First-principles data

1. AlIn5WO12 [P1]: DFT-r2SCAN mixing energy relative to Al6WO12 and In6WO12 in the R-3 structure 16.55 meV per atom